Q: What does r2SCAN give for TiV2N [No. 139]?
A: The volume is 11.8 Å³/atom.

Q: What does RPBE give for Zr6C5O [No. 12] (slab: large)?
A: The adsorption energy of F by RPBE is -1.477 eV.

Q: What does r2SCAN give for the (20-1) surface of W3GaAl3Ge2 [C2]?
A: The work function is 4.57 eV.

Task: estimate the r2SCAN, over all directions result for Bi2In4Te9 [No. 11].
Answer: electron effective mass 0.33 m_e

Q: What does r2SCAN+rVV10 give for Fe2(C2H10N2)(SO4)2F2·2H2O [No. 2]?
A: The formation energy is -1.07 eV/atom.

Q: What does RPBE give for a (123)-oriented Sr3Mg2In9 surface [No. 71] (remark: relaxed again to a volume 8% larger than its try's)?
A: The adsorption energy of H by RPBE is 0.01 eV.

Q: What does r2SCAN+rVV10 give for defect chalcopyrite ZnGa2Te4 [I-4]?
A: The density is 5.62 g/cm³, the energy above competing phases is -17 meV/atom and the cohesive energy is 2.96 eV/atom.
In experiments on it, the density is 5.67 g/cm³ (defect chalcopyrite, structure type marked uncertain).

Q: What does r2SCAN give for a (100)-oriented Hg8Zn7NiO16 surface [No. 166]?
A: The surface energy is 0.42 J/m2.

Q: What does r2SCAN give for a (10-13)-oriented TaPt3 surface [No. 194]?
A: The work function is 4.72 eV.

Task: estimate the r2SCAN result for CaPd3O4 [No. 223].
Answer: shear modulus 61 GPa and Young's modulus 164 GPa

Task: estimate the the study of adsorption in HSE06+D4 (starting from r2SCAN's structures) result for a (010)-oriented Li2V2Si5O13 surface [No. 2].
Answer: adsorption energy of H2O by HSE06+D4 -0.96 eV, adsorption energy of NH3 by HSE06+D4 -1.03 eV and adsorption energy of H2O less that of NH3 by HSE06+D4 0.07 eV

Task: estimate the r2SCAN result for Ba3Sn2 [No. 96].
Answer: energy of the cheapest swap of two unlike atoms 3.00 eV

Task: estimate the r2SCAN result for La5Ge3 [P63/mcm].
Answer: formation energy -0.82 eV/atom

Q: What does r2SCAN+U+rVV10 give for CoMoSeO6 [P21212]?
A: The largest atomic moment is 2.61 μB, the magnetisation is 0.00 T and the lead of parallel spins over the best other order is -11 meV per magnetic atom.

Task: estimate the r2SCANh result for YBi17Sc6O36 [No. 1].
Answer: theoretical band gap with spin-orbit coupling 3.26 eV, density 7.81 g/cm³ and energy above competing phases 71 meV/atom

Task: estimate the r2SCAN+rVV10 result for ZnAlSbTe [No. 160].
Answer: theoretical least direct gap 1.63 eV